## LiAg2ScBi2 (C2/m)
DFT (LDA) results
remark: doubtful: it includes the strain energy of another functional's geometry
ΔE_mix vs. P-3m1 Li3ScBi2 and P-3m1 Ag3ScBi2: -17.95 meV/atom